First-principles data

crystal, symmetry, system, method, remark, result
AlIn3NP3, Cm, "+1.2% shear, axes [100] and [010]", PET-MAD-S 1.6 (machine-learned potential), without LO-TO splitting, highest Γ-point phonon frequency 643 1/cm
lanthanum lutetium selenide LaLuSe3, Pnma, -, HSE06, -, softest optical mode frequency at q = 0 (negative if unstable) 22.69 1/cm